Calculated properties

a single W atom adsorbed at an A-type, square-microfaceted step of Rh(111) was studied in PBEsol (remark: the same calculation in r2SCAN+rVV10 missed its lab check on metal adatoms; the adatom is metastable, as it's lower once it enters or rearranges the surface), where its adsorption energy of the adatom attached to the step from the lower terrace, free-atom reference (negative = bound) equals -8.717 eV. a single Mn atom adsorbed at a close-packed step of Ta(110) was studied in r2SCAN+rVV10 (remark: this method missed its lab check on metal adatoms; functionals disagree on its spin; the slab's magnetism may be an artefact), where its adsorption energy of the adatom attached to the step from the lower terrace, free-atom reference (negative = bound) equals -3.921 eV. Within RPBE, a single Pd adatom at a B step (with a triangular microfacet) of Pt(111) (remark: the same calculation in r2SCAN+rVV10 missed its lab check on metal adatoms; the program warned about an electronic state) is found to have an adsorption energy of the adatom attached to the step from the lower terrace, free-atom reference (negative = bound) of -2.995 eV. a single Rh atom adsorbed at an A-type, square-microfaceted step of Hf(0001) was studied in r2SCAN+rVV10 (remark: this method missed its lab check on metal adatoms; the program warned about an electronic state; the slab's magnetism may be an artefact), where its adsorption energy of the adatom attached to the step from the lower terrace, free-atom reference (negative = bound) equals -7.606 eV. Within PBEsol, an individual Au adatom at the Re(0001) B-step with triangular microfacets (remark: the same calculation in r2SCAN+rVV10 missed its lab check on metal adatoms) is found to have an adsorption energy of the adatom attached to the step from the lower terrace, free-atom reference (negative = bound) of -4.284 eV. a single Ta atom adsorbed at a close-packed step of Ir(100) was studied in r2SCAN+rVV10 (remark: this method missed its lab check on metal adatoms), where its adsorption energy of the adatom attached to the step from the lower terrace, free-atom reference (negative = bound) equals -10.036 eV. an individual In adatom at the Cu(111) B-step with triangular microfacets was studied in r2SCAN+rVV10 (remark: this method missed its lab check on metal adatoms), where its adsorption energy of the adatom attached to the step from the lower terrace, free-atom reference (negative = bound) equals -3.503 eV. Within RPBE, a single Ni atom adsorbed at an A-type, square-microfaceted step of Au(111) (remark: the same calculation in r2SCAN+rVV10 missed its lab check on metal adatoms) is found to have an adsorption energy of the adatom attached to the step from the lower terrace, free-atom reference (negative = bound) of -3.149 eV.